First-principles data

Within HSE06 on r2SCAN geometries, a Ga atom (bonded to 5 O at 1.88 to 2.02 Å) in amorphous indium gallium oxide with an atomic In:Ga ratio of 1:5 (defect-free, quenched sample 4) (remark: such values missed their lab check; a learned potential made the glass) is found to have a ⁷¹Ga quadrupole coupling constant (C_Q) of -7.9 MHz.
A Ga atom (bonded to 6 O at 1.88 to 2.29 Å) in amorphous gallium zinc oxide with an atomic Ga:Zn ratio of 5:1 (defect-free, quenched sample 7) was studied in r²SCAN (remark: such values missed their lab check; a learned potential made the glass), where its ⁷¹Ga quadrupole coupling constant (C_Q) equals 28.1 MHz and its quadrupolar asymmetry parameter ηQ equals 0.38.
A Ga atom (bonded to 4 O at 1.82 to 1.88 Å) (the higher in coupling of 2 such) in amorphous In-Ga-Zn oxide (In:Ga:Zn = 1:4:1) (defect-free, quenched sample 5) was studied in r²SCAN (remark: such values missed their lab check; a learned potential made the glass), where its ⁷¹Ga quadrupole coupling constant (C_Q) equals 10.9 MHz and its quadrupolar asymmetry parameter ηQ equals 0.89.